Calculated properties

InGaZnO4 (amorphous, low density, 5.53 g/cm³), O atom (bonded to 1 In, 1 Ga and 2 Zn; 3.44 Å from the defect) at an O vacancy holding two H (charge +2; as one H on metal and a hydroxyl; the missing O was bonded to 4 In; nearest metals In at 2.3 Å, In at 2.3 Å, In at 2.3 Å, In at 2.6 Å and Ga at 3.6 Å) / HSE06 on r2SCAN geometries (remark: such values missed their lab check; a learned potential made the glass) / ¹⁷O C_Q: 2.98 MHz
SiO2 glass, one H2O molecule, at one cell's bottleneck, in a ring of 11 Si and 11 O atoms, centred 2.18 Å from the nearest atom of the undisturbed glass, closest contact H to O 1.71 Å, at the transition state / r2SCAN+rVV10 (remark: a learned potential made the glass; a lower path may be missing; the top is approximate, as no saddle converged) / rigid-host harmonic ω_max of the guest: 3890 1/cm / guest harm. vib. freq. (2nd highest, glass fixed): 3770 1/cm / 3rd highest guest harmonic frequency in the frozen-host approximation: 1580 1/cm / harmonic wavenumber ν̃ of the 4th highest guest mode in a rigid glass matrix: 540 1/cm / harmonic wavenumber ν̃ of the 5th highest guest mode in a rigid glass matrix: 390 1/cm / harmonic wavenumber ν̃ of the 6th highest guest mode in a rigid glass matrix: 320 1/cm